Simulation summary

CsCl-type SiCo by MACE-MPA-0 (machine-learned potential) -> cell volume per atom 10.4 Å³ per atom
LaYB₄C₄ (No. 83) by GGA-PBE -> cell volume per atom 11.0 Å³ per atom
MgSn₂ZnO₄ (No. 129), 4 GPa by PBE+D3(BJ) -> cell volume per atom 13.5 Å³ per atom
SnBi₂Te₄ (No. 66) by GFN1-xTB (tight binding) -> cell volume per atom 30.4 Å³ per atom